Calculations on a neutral Te antisite on the Sn site in MgCu2SnTe4 (P-42m, #111) (32-atom cell, chemical potentials of the pure elements) with DFT-HSE06 (remark: doubtful: it includes the strain energy of another functional's geometry) yield an E_f of 1.78 eV.
Calculations on a neutral Pd antisite on the Nb site in Nb4Pd5 (I4/mmm, #139) (supercell of 27 atoms, under palladium-rich conditions) with DFT-PBEsol yield an E_f of -0.86 eV.
With DFT-r2SCAN, we obtain for a neutral As vacancy (site 1 of 2) in La8As4PSe3 (R-3m) (32-atom cell, from the pure elements) an E_f of 4.33 eV.
Calculations on a neutral S-on-Se antisite in AlPS2Se2 (P222) (24-atom cell, from the pure elements) with r2SCAN+D3(BJ) yield an E_f of -0.46 eV.
Calculations on a neutral Ru vacancy in WRuGe2 (Fm-3m, #225) (32-atom cell, chemical potentials of the pure elements) with PET-OMat-S (machine-learned potential) yield an E_f of 1.22 eV.
With DFT-HSE06, we obtain for the neutral Pd self-interstitial in Y2Rh3PdIn2 (P3m1, #156) (32-atom cell, chemical potentials of the pure elements) (remark: doubtful: it includes the strain energy of another functional's geometry) an E_f of -1.09 eV.
With DFT (LDA), we obtain for a neutral Sb antisite on the Te site (site 2 of 3) in a sheet of ordered Sb2S0.5Te2.5 (40-atom cell, chemical potentials of the pure elements) (remark: doubtful: it includes the strain energy of another functional's geometry) an E_f of 0.81 eV.
Calculations on a neutral In vacancy (next to 3 Ca, 6 In and 3 Pd) in CaPdIn4 (P21/m) (24-atom cell, from the pure elements) with PET-MAD-S 1.6 (machine-learned potential) yield an E_f of 1.46 eV.
Calculations on a neutral V vacancy (site 1 of 2) in TiV5Sb2 (P-4m2) (32-atom cell, from the pure elements) with rMS-RPBEl (remark: doubtful: it includes the strain energy of another functional's geometry) yield an E_f of 1.72 eV.
Calculations on a neutral Li vacancy in LiCrP2O7 (P21) (44-atom cell, from the pure elements) with DFT-r2SCAN (remark: doubtful) yield an E_f of 4.69 eV.
With DFT-HSE06, we obtain for a neutral vanadium vacancy in SrBiVO5 (P-1, #2) (32-atom cell, chemical potentials of the pure elements) (remark: doubtful: two programs disagree under PBEsol) an E_f of 11.99 eV.
With DFT-PBEsol, we obtain for a neutral Al-on-Zr antisite in ZrGaAl (Pnma) (24-atom cell, from the pure elements) an E_f of 2.84 eV.
Calculations on a neutral Ga antisite on the Ni site (next to 6 Ga, 1 Ge and 6 Ni) in Ni4Ga3Ge (R3, #146) (32-atom cell, chemical potentials of the pure elements) with DFT-HSE06 (remark: doubtful: it includes the strain energy of another functional's geometry) yield an E_f of 2.16 eV.
Calculations on a neutral Ti vacancy (site 1 of 2) in Ti6NbMoC4 (R3m, #160) (24-atom cell, chemical potentials of the pure elements) with DFT-r2SCAN yield an E_f of 4.17 eV.
With DFT-PBEsol, we obtain for a neutral S vacancy in Hg2SiS4 (I-4, #82) (35-atom cell, chemical potentials of the pure elements) an E_f of 1.82 eV.
Calculations on a neutral Rh vacancy in LaRhC2 (P41, #76) (32-atom cell, chemical potentials of the pure elements) with DFT-HSE06 (remark: doubtful: it includes the strain energy of another functional's geometry) yield an E_f of 2.54 eV.